SiH₄ adsorbed on an α-cristobalite SiO₂(101) slab carrying 4.9 Cl per nm², adsorbed without dissociation, 0.61/nm² by RPBE-D3//r²SCAN+rVV10 (remark: not checked against measurements) → adsorption energy (negative if bound) -0.19 eV
SOCl2 adsorbed on hydroxylated monoclinic HfO2(-111), with 2.3 terminal OH and 2.3 bridging OH per nm², coverage 0.76 per nm², intact by rev-vdW-DF2//r²SCAN+rVV10 (remark: not checked against measurements; partly dissociated, with a bond stretched by over 18%; at best metastable, as a reacted form is lower in r2SCAN+rVV10) → adsorption energy (negative if bound) -1.12 eV
acetylacetone (enol) adsorbed on Si(111), with one Cl on each top Si atom, adsorbed without dissociation, 0.87/nm² by HSE06-D3//r²SCAN+rVV10 (remark: not checked against measurements) → adsorption energy (negative if bound) -0.42 eV
(3-dimethylaminopropyl)dimethylindium adsorbed on hydroxylated α-Al2O3(0001), with 15.3 bridging OH per nm², adsorbed without dissociation, 0.73/nm² by rev-vdW-DF2//r²SCAN+rVV10 (remark: not checked against measurements) → adsorption energy (negative if bound) -0.64 eV